DFT results

When the reaction O-H* + InMe3 → O-InMe2* + CH4 (first ligand exchange) on hydroxylated MgO(111), with 13.1 bridging OH per nm² (0.91 nm² cell) is calculated with rev-vdW-DF2//r2SCAN+rVV10 (remark: r2SCAN+rVV10 missed its lab check on barriers), the E(TS) − E(adsorbed reactants) is 0.83 eV, the saddle-point energy relative to the reactant asymptote is -0.12 eV, the backward activation energy from the adsorbed product complex is 1.31 eV and the overall energy barrier including desorption (largest rise from any state to a subsequent one) is 0.83 eV.
When the reaction C-H* + RuO4 → C-(RuO4·H)* at a full inhibitor layer of pivalic acid (bound by tBuCOOH + OH* → C5H9O2* + H2O; 0.7 per nm²) on SiOCH model surface of methylated a-SiO<sub>2</sub> (2.8 Si-CH<sub>3</sub>/nm², 1.4 OH/nm²) (1.45 nm² supercell, gas pressure 10 Pa) is calculated with transition-state theory on HSE06-D3(BJ)//r2SCAN+rVV10 (remark: not checked against measurements; one patch of a glass that a learned potential made; the slab may have a lower form; with estimated vibrations), the log10 of the first-order rate constant for reaction of the adsorbed species, in s⁻¹, at 250 °C is -1.2.
We ran r2SCAN ΔSCF on an In atom (with a share of the trapped electrons; neighbours O at 2.20, 2.20, 2.21 and 2.29 Å; nearest metal Zn at 2.64 Å; 1.67 Å from the defect) at an O vacancy (charge 0; the missing O was bonded to 1 In, 1 Ga and 2 Zn; nearest metals In at 1.7 Å, Zn at 1.9 Å, Zn at 2.1 Å, Ga at 2.6 Å and In at 3.3 Å) in InGaZnO<sub>4</sub> in the amorphous state (remark: not checked against measurements; a learned potential made the glass) and found that its In 3d XPS binding energy shift vs. the mean over In atoms in the defect-free film is -0.67 eV.
When the reaction O(surface) + Br2(g) → 2 Br(surface) + 1/2 O2(g) on bare m-HfO<sub>2</sub>(001) in a rearranged geometry after 1:2 exchange of oxygen for bromine at 0.9 O sites/nm² (1.05 nm² surface cell) is calculated with r2SCAN+rVV10 (remark: not checked against measurements), the avg. reaction energy, zero to current coverage is -1.67 eV.